According to DFT (PBE), cubic barium metatitanate (+3% equibiaxial strain in (001), other strain components zero) has an average nearest-neighbor distance ⟨d<sub>NN</sub>⟩ of 2.209 Å, a minimum distance from Ba to its nearest neighbors of 2.886 Å and a longest Ba bond length in the first coordination shell of 2.928 Å.
At the rev-vdW-DF2 level, trigonal Ge<sub>2</sub>InSbTe<sub>5</sub> in P-3m1, #164 (+2.4% equibiaxial strain in (0001), other strain components zero) shows an average nearest-neighbor distance ⟨d<sub>NN</sub>⟩ of 2.962 Å, a minimum distance from In to its nearest neighbors of 2.964 Å and a longest In bond length in the first coordination shell of 3.153 Å.
According to DFT (PBEsol), trigonal GeSi<sub>14</sub>C in P3m1, #156 (+1.6% uniaxial deformation along [11-20], cell otherwise fixed) has an average nearest-neighbor distance ⟨d<sub>NN</sub>⟩ of 2.274 Å, a minimum distance from Si to its nearest neighbors of 1.929 Å and a longest Si bond length in the first coordination shell of 2.403 Å.
According to DFT (PBEsol), GeSi3O8 in Cmmm (+3.38% shear strain between [010] and [001]) has an average nearest-neighbor distance ⟨d<sub>NN</sub>⟩ of 1.770 Å, a minimum distance from Ge to its nearest neighbors of 1.860 Å and a longest Ge bond length in the first coordination shell of 1.899 Å.
At the DFT (PBE) level, trigonal NbV<sub>2</sub>O<sub>6</sub> in P-3m1, #164 (constrained to the NbZr<sub>2</sub>O<sub>6</sub> lattice) shows an average nearest-neighbor distance ⟨d<sub>NN</sub>⟩ of 2.079 Å and a mean bond length between the V site and its 8 nearest neighbours of 2.228 Å.
According to r2SCAN meta-GGA, cubic yttrium(II) hydride (YH<sub>2</sub>) in Fm-3m, #225 (constrained to the LaH<sub>2</sub> lattice) has an average nearest-neighbor distance ⟨d<sub>NN</sub>⟩ of 2.450 Å and a mean bond length between the Y site and its 8 nearest neighbours of 2.450 Å.
According to DFT (PBE), tetragonal Mn<sub>2</sub>FePd<sub>9</sub> in P4/mmm, #123 (constrained to the Mn<sub>2</sub>FeNi<sub>9</sub> lattice) has an average nearest-neighbor distance ⟨d<sub>NN</sub>⟩ of 2.512 Å and a mean bond length between the Pd site and its 12 nearest neighbours of 2.518 Å.
According to DFT (PBE), a sheet of MoReS4 has an average nearest-neighbor distance ⟨d<sub>NN</sub>⟩ of 2.397 Å, a thickness excluding van der Waals radii of 3.267 Å, an a-axis length of 3.143 Å, a unit-cell edge length b of 5.563 Å and a mean bond length between the S site and its 3 nearest neighbours of 2.415 Å.
At the DFT (PBEsol) level, rhombohedral CoCuSi<sub>4</sub> in R-3m, #166 (+4.5% equibiaxial strain in (0001), other strain components zero) shows an average nearest-neighbor distance ⟨d<sub>NN</sub>⟩ of 2.370 Å, a minimum distance from Si to its nearest neighbors of 2.306 Å and a longest Si bond length in the first coordination shell of 2.849 Å.
According to DFT (PBEsol), zinc-blende indium monophosphide (+1.2% shear deformation between [110] and [001]) has an average nearest-neighbor distance ⟨d<sub>NN</sub>⟩ of 2.537 Å, a minimum distance from In to its nearest neighbors of 2.537 Å and a longest In bond length in the first coordination shell of 2.546 Å.
At the DFT (PBE) level, trigonal HfTiSn<sub>2</sub>O<sub>8</sub> in P3m1, #156 (+1.5% uniaxial deformation along [0001], cell otherwise fixed) shows an average nearest-neighbor distance ⟨d<sub>NN</sub>⟩ of 1.892 Å, a minimum distance from Hf to its nearest neighbors of 1.930 Å and a longest Hf bond length in the first coordination shell of 1.959 Å.
At the PBE+D3(BJ) level, trigonal Bi<sub>2</sub>TeSe in P3m1, #156 (-4.5% uniaxial deformation along [1-100], cell otherwise fixed) shows an average nearest-neighbor distance ⟨d<sub>NN</sub>⟩ of 2.964 Å, a minimum distance from Bi to its nearest neighbors of 2.845 Å and a longest Bi bond length in the first coordination shell of 3.334 Å.
At the DFT (PBEsol) level, beta-quartz silicon(IV) oxide (+3.6% shear deformation between [0001] and [11-20]) shows an average nearest-neighbor distance ⟨d<sub>NN</sub>⟩ of 1.619 Å, a minimum distance from Si to its nearest neighbors of 1.616 Å and a longest Si bond length in the first coordination shell of 1.624 Å.
According to DFT (PBEsol), Cu2ZnO4 in I41/a (+1% biaxial strain in the (110) plane, other dimensions held) has an average nearest-neighbor distance ⟨d<sub>NN</sub>⟩ of 1.878 Å, a minimum distance from Cu to its nearest neighbors of 1.858 Å and a longest Cu bond length in the first coordination shell of 1.866 Å.
At the DFT-LDA level, Pt5NiGe2Si2 in Cm (-3% biaxial strain in the (001) plane, other dimensions held) shows an average nearest-neighbor distance ⟨d<sub>NN</sub>⟩ of 2.385 Å, a minimum distance from Ni to its nearest neighbors of 2.332 Å and a longest Ni bond length in the first coordination shell of 2.674 Å.
According to DFT (PBE), ZrTiN in Cmmm (+2% uniaxial strain along [010], other dimensions held) has an average nearest-neighbor distance ⟨d<sub>NN</sub>⟩ of 2.166 Å, a minimum distance from N to its nearest neighbors of 2.110 Å and a longest N bond length in the first coordination shell of 2.289 Å.